Simulation summary

crystal & system & theory & remark & Al-O internuclear distance across the new bond in the optimized product structure [Å] & H-O internuclear distance across the new bond in the optimized product structure [Å] \\
\hline
amorphous Ta2O5 with 4.7 OH per nm² & reaction O-AlMe(OiPr)* + H2O → O-Al(OH)(OiPr)* + CH4 (co-reactant's ligand exchange; following O-H* + AlMe2(OiPr) → O-AlMe(OiPr)* + CH4; the grafted Al is bonded to one O and one OH of the surface), 1.27 nm² cell & r2SCAN+rVV10 & one patch of a glass that a learned potential made & 1.78 & 1.03 \\